Calculated properties

formula & space group & functional & result & experiment \\
\hline
LaRu₃B₂ & P6/mmm & r²SCAN & density 9.42 g/cm³; energy above competing phases 52 meV/atom; states at Fermi level 0.64 per eV per atom & - \\
NaPd3HgS2 & R-3m & r²SCAN & density 6.95 g/cm³; energy above competing phases 55 meV/atom; cohesive energy 3.33 eV/atom; states at Fermi level 0.30 per eV per atom & - \\
strontium metavanadate & C2/m & r2SCAN+rVV10 & density 3.62 g/cm³; energy above competing phases 41 meV/atom; cohesive energy 6.04 eV/atom & - \\
TaMoSe & P4/nmm & r2SCAN+D4 & density 10.65 g/cm³; energy above competing phases 161 meV/atom; states at Fermi level 0.53 per eV per atom & - \\
HfGeTe₂Se & P2₁/m & r2SCAN+rVV10 & density 6.61 g/cm³; energy above competing phases 32 meV/atom; cohesive energy 4.44 eV/atom & - \\
CALYO & I4mm & r2SCAN+rVV10 & density 4.71 g/cm³; energy above competing phases 16 meV/atom; cohesive energy 6.67 eV/atom & - \\
BaPtCd₂ & Cmcm & r²SCAN & density 8.85 g/cm³; energy above competing phases -21 meV/atom; cohesive energy 3.06 eV/atom; states at Fermi level 0.48 per eV per atom & - \\
LiIrSb & F4̄3m & GGA-PBEsol & density 9.68 g/cm³; states at Fermi level 0.54 per eV per atom & - \\
La2Yb & Immm & r²SCAN & density 6.91 g/cm³; cohesive energy 3.27 eV/atom; states at Fermi level 1.86 per eV per atom & - \\
Tl₃NbTe₄ & I4̄3m & r2SCAN+rVV10 & density 7.13 g/cm³; energy above competing phases 36 meV/atom; cohesive energy 3.36 eV/atom & - \\
calcium cyanamide & R3̄m & r²SCAN & density 2.28 g/cm³ & density 2.29 g/cm³ (hexagonal, 298 K) \\
Sc₃ZrC₃ & R3c & r2SCAN+rVV10 & density 4.66 g/cm³; energy above competing phases 141 meV/atom; cohesive energy 6.58 eV/atom; states at Fermi level 0.59 per eV per atom & - \\
ScIr₇ & Fm3̄m & r²SCAN & density 19.86 g/cm³; energy above competing phases -60 meV/atom; cohesive energy 7.13 eV/atom; states at Fermi level 0.62 per eV per atom & - \\
Ba₃Au & Cmcm & GGA-PBEsol & density 5.68 g/cm³; states at Fermi level 1.14 per eV per atom & - \\
CaAcSnH & P4/nmm & r2SCAN+rVV10 & density 6.14 g/cm³; cohesive energy 3.74 eV/atom; states at Fermi level 0.038 per eV per atom & - \\
NaLa₃SnSe₃ & Pm3̄m & r2SCAN+rVV10 & density 5.47 g/cm³; energy above competing phases 17 meV/atom; cohesive energy 4.97 eV/atom; states at Fermi level 0.05 per eV per atom & - \\